- low-density non-crystalline InGaZnO4 (mass density 4.75 g/cm³), In atom (with a share of the trapped electrons; neighbours O at 2.09, 2.13, 2.22 and 2.23 Å; nearest metal In at 2.72 Å; 3.64 Å from the defect) at interstitial H (charge -1; as a hydroxyl; nearest metals Ga at 2.4 Å, Zn at 2.6 Å, In at 2.8 Å, Zn at 3.3 Å and Zn at 3.4 Å): r2SCAN (remark: a learned potential made the glass; metals trap two of the electrons, and in HSE06 such forms are almost never as stable as charge +1; includes a lasting rearrangement of the glass) gain ΔNs in sphere-integrated s-state occupation, referenced to the same atom in the defect-free system 0.08
- a-InGaZnO (In:Ga:Zn = 3:1:2), In atom (with a share of the trapped electrons; neighbours O at 2.15, 2.22 and 2.49 Å; nearest metal Zn at 2.96 Å; 3.93 Å from the defect) at interstitial H (charge -1; as a hydroxyl; nearest metals Zn at 2.4 Å, Zn at 2.4 Å, Zn at 2.6 Å, In at 2.6 Å and In at 2.7 Å): r2SCAN (remark: a learned potential made the glass; it may ionize in a larger cell; metals trap two of the electrons, and in HSE06 such forms are almost never as stable as charge +1) gain ΔNs in sphere-integrated s-state occupation, referenced to the same atom in the defect-free system 0.31
- a-InGaZnO (In:Ga:Zn = 2:2:1), In atom (with a share of the trapped electrons; neighbours O at 2.17, 2.18, 2.20 and 2.25 Å; nearest metal Ga at 2.64 Å; 2.79 Å from the defect) at interstitial H (charge -1; as a hydroxyl; nearest metals Ga at 2.7 Å, In at 2.7 Å, In at 2.8 Å, In at 2.9 Å and In at 3.1 Å): r2SCAN (remark: a learned potential made the glass; metals trap two of the electrons, and in HSE06 such forms are almost never as stable as charge +1) gain ΔNs in sphere-integrated s-state occupation, referenced to the same atom in the defect-free system 0.09
- a-InGaZnO (In:Ga:Zn = 10:1:1), In atom (with a share of the trapped electrons; neighbours O at 2.17, 2.19, 2.20 and 2.39 Å; nearest metal In at 2.97 Å; 1.95 Å from the defect) at an O vacancy holding one H (charge -1; as H on metal; the missing O was bonded to 3 In and 1 Zn; nearest metals In at 1.7 Å, In at 2.0 Å, In at 2.3 Å, In at 3.5 Å and In at 3.9 Å): r2SCAN (remark: a learned potential made the glass; it may ionize in a larger cell; metals trap two of the electrons, and in HSE06 such forms are almost never as stable as charge +1) gain ΔNs in sphere-integrated s-state occupation, referenced to the same atom in the defect-free system 0.15
- a-InGaZnO (In:Ga:Zn = 5:1:3), In atom (with a share of the trapped electrons; neighbours O at 2.15, 2.15, 2.22 and 2.28 Å; nearest metal Ga at 2.67 Å; 2.69 Å from the defect) at interstitial H (charge -1; as a hydroxyl; nearest metals Ga at 2.4 Å, In at 2.4 Å, In at 2.7 Å, Ga at 2.9 Å and In at 2.9 Å): r2SCAN (remark: a learned potential made the glass; the structure isn't a minimum in HSE06; metals trap two of the electrons, and in HSE06 such forms are almost never as stable as charge +1; includes a lasting rearrangement of the glass) gain ΔNs in sphere-integrated s-state occupation, referenced to the same atom in the defect-free system 0.13
- amorphous In-Ga-Zn oxide (In:Ga:Zn = 2:1:2), In atom (with a share of the trapped electrons; neighbours O at 2.13, 2.21, 2.24, 2.26 and 2.33 Å; nearest metal In at 2.81 Å; 2.71 Å from the defect) at interstitial H (charge -1; as a hydroxyl; nearest metals Ga at 2.3 Å, In at 2.4 Å, Zn at 2.7 Å, In at 2.7 Å and Zn at 2.8 Å): r2SCAN (remark: a learned potential made the glass; it may ionize in a larger cell; metals trap two of the electrons, and in HSE06 such forms are almost never as stable as charge +1) gain ΔNs in sphere-integrated s-state occupation, referenced to the same atom in the defect-free system 0.06
- a-InGaZnO (In:Ga:Zn = 1:3:2), In atom (with a share of the trapped electrons; neighbours O at 2.08, 2.16, 2.24 and 2.35 Å; nearest metal Ga at 2.70 Å; 2.13 Å from the defect) at an O vacancy holding one H (charge -1; as H on metal; the missing O was bonded to 3 Ga; nearest metals Ga at 1.4 Å, In at 2.1 Å, Zn at 2.4 Å, Ga at 3.3 Å and Ga at 3.4 Å): r2SCAN (remark: a learned potential made the glass; metals trap two of the electrons, and in HSE06 such forms are almost never as stable as charge +1) gain ΔNs in sphere-integrated s-state occupation, referenced to the same atom in the defect-free system 0.13
- glassy Ga2O3, Ga atom (with a share of the trapped electrons; neighbours O at 1.85, 1.92 and 1.97 Å; nearest metal Ga at 2.41 Å; 2.47 Å from the defect) at interstitial H (charge -1; as a hydroxyl; nearest metals Ga at 2.4 Å, Ga at 2.5 Å, Ga at 2.5 Å, Ga at 2.6 Å and Ga at 2.9 Å): r2SCAN (remark: a learned potential made the glass; metals trap two of the electrons, and in HSE06 such forms are almost never as stable as charge +1) gain ΔNs in sphere-integrated s-state occupation, referenced to the same atom in the defect-free system 0.12
- amorphous In-Ga-Zn oxide (In:Ga:Zn = 4:1:1), In atom (with a share of the trapped electrons; neighbours O at 2.10, 2.22, 2.28 and 2.31 Å; nearest metal Ga at 2.90 Å; 1.8 Å from the defect) at an O vacancy (charge 0; the missing O was bonded to 3 In and 1 Ga; nearest metals Ga at 1.5 Å, In at 1.8 Å, In at 2.3 Å, In at 2.8 Å and In at 3.8 Å): r2SCAN (remark: a learned potential made the glass) gain ΔNs in sphere-integrated s-state occupation, referenced to the same atom in the defect-free system 0.12
- a-InGaZnO (In:Ga:Zn = 1:1:2), In atom (with a share of the trapped electrons; neighbours O at 2.14, 2.20, 2.31 and 2.34 Å; nearest metal Zn at 2.75 Å; 1.69 Å from the defect) at an O vacancy holding one H (charge -1; as H on metal; the missing O was bonded to 2 In and 2 Zn; nearest metals In at 1.7 Å, Zn at 1.9 Å, Zn at 2.0 Å, Zn at 2.6 Å and Zn at 3.3 Å): r2SCAN (remark: a learned potential made the glass; it may ionize in a larger cell; metals trap two of the electrons, and in HSE06 such forms are almost never as stable as charge +1; includes a lasting rearrangement of the glass) gain ΔNs in sphere-integrated s-state occupation, referenced to the same atom in the defect-free system 0.14
- a-InGaZnO (In:Ga:Zn = 2:3:1), Ga atom (with a share of the trapped electrons; neighbours O at 1.86, 1.91 and 1.92 Å; nearest metal Ga at 2.40 Å; 3.16 Å from the defect) at interstitial H (charge -1; as a hydroxyl; nearest metals Zn at 2.5 Å, Ga at 2.5 Å, Ga at 2.6 Å, Ga at 2.8 Å and Ga at 3.2 Å): r2SCAN (remark: a learned potential made the glass; metals trap two of the electrons, and in HSE06 such forms are almost never as stable as charge +1) gain ΔNs in sphere-integrated s-state occupation, referenced to the same atom in the defect-free system 0.16
- amorphous In-Ga-O with In:Ga = 3:1, Ga atom (with a share of the trapped electrons; neighbours O at 1.91, 1.94 and 2.02 Å; nearest metal In at 2.91 Å; 1.58 Å from the defect) at an O vacancy (charge 0; the missing O was bonded to 2 In and 1 Ga; nearest metals Ga at 1.6 Å, In at 2.2 Å, In at 2.6 Å, Ga at 3.0 Å and In at 3.6 Å): r2SCAN (remark: a learned potential made the glass) gain ΔNs in sphere-integrated s-state occupation, referenced to the same atom in the defect-free system 0.12
- amorphous In-Zn-O with In:Zn = 1:3, In atom (with a share of the trapped electrons; neighbours O at 2.13, 2.15, 2.27 and 2.35 Å; nearest metal Zn at 2.70 Å; 6.16 Å from the defect) at interstitial H (charge -1; as a hydroxyl; nearest metals Zn at 2.4 Å, In at 2.5 Å, Zn at 2.6 Å, In at 2.6 Å and Zn at 2.8 Å): r2SCAN (remark: a learned potential made the glass; metals trap two of the electrons, and in HSE06 such forms are almost never as stable as charge +1; includes a lasting rearrangement of the glass) gain ΔNs in sphere-integrated s-state occupation, referenced to the same atom in the defect-free system 0.10
- amorphous In-Ga oxide (In:Ga = 1:1), In atom (with a share of the trapped electrons; neighbours O at 2.12, 2.31, 2.34, 2.37 and 2.48 Å; nearest metal In at 2.98 Å; 1.89 Å from the defect) at an O vacancy (charge 0; the missing O was bonded to 3 In; nearest metals In at 1.7 Å, In at 1.9 Å, In at 2.6 Å, Ga at 3.4 Å and Ga at 3.5 Å): r2SCAN (remark: a learned potential made the glass) gain ΔNs in sphere-integrated s-state occupation, referenced to the same atom in the defect-free system 0.12
- amorphous In-Ga-Zn oxide (In:Ga:Zn = 4:2:3), In atom (with a share of the trapped electrons; neighbours O at 2.04, 2.13, 2.21 and 2.25 Å; nearest metal In at 2.81 Å; 2.24 Å from the defect) at an O vacancy (charge 0; the missing O was bonded to 4 In; nearest metals In at 2.2 Å, In at 2.2 Å, In at 2.4 Å, In at 2.4 Å and In at 3.1 Å): r2SCAN (remark: a learned potential made the glass) gain ΔNs in sphere-integrated s-state occupation, referenced to the same atom in the defect-free system 0.13
- a-InGaZnO (In:Ga:Zn = 5:1:6), In atom (with a share of the trapped electrons; neighbours O at 2.08, 2.12 and 2.17 Å; nearest metal Zn at 2.58 Å; 1.5 Å from the defect) at an O vacancy (charge 0; the missing O was bonded to 1 In and 3 Zn; nearest metals In at 1.5 Å, Zn at 1.8 Å, Zn at 1.9 Å, Zn at 2.6 Å and Zn at 3.0 Å): r2SCAN (remark: a learned potential made the glass) gain ΔNs in sphere-integrated s-state occupation, referenced to the same atom in the defect-free system 0.12